amorphous In-Ga-Zn oxide (In:Ga:Zn = 2:1:3), O atom (of those within 4 Å) whose 1s level changes most at an O vacancy holding one H (charge -1; with two electrons trapped on metals) by HSE06 ΔSCF on r²SCAN geometries (remark: not checked against measurements; a learned potential made the glass; some sites may ionize in a larger cell; some sites include a lasting rearrangement of the glass; most sites are probably less stable than at charge +1) -> O 1s ΔBE spread (1σ over 6 sites) 0.49 eV
amorphous InZnO_x (In/Zn = 2/1), hydroxyl's O at interstitial H (charge -1; with two electrons trapped on metals) by r²SCAN ΔSCF (remark: a learned potential made the glass; most sites may ionize in a larger cell; some sites aren't minima in HSE06; most sites include a lasting rearrangement of the glass; most sites are probably less stable than at charge +1) -> O 1s ΔBE spread (1σ over 8 sites) 0.32 eV
amorphous Ga2O3, O atom (of those within 4 Å) whose 1s level changes most at an O vacancy holding one H (charge -1; with two electrons trapped on metals) by r²SCAN ΔSCF (remark: not checked against measurements; a learned potential made the glass; some sites include a lasting rearrangement of the glass; most sites are probably less stable than at charge +1) -> O 1s ΔBE spread (1σ over 12 sites) 0.57 eV
a-InGaZnO₄ (cooling rate 270 K/ps), O atom (of those within 4 Å) whose 1s level changes most at interstitial H (charge -1) by r²SCAN ΔSCF (remark: not checked against measurements; a learned potential made the glass; some sites aren't minima in HSE06; some sites include a lasting rearrangement of the glass; most sites probably have a lower form) -> O 1s ΔBE spread (1σ over 32 sites) 0.39 eV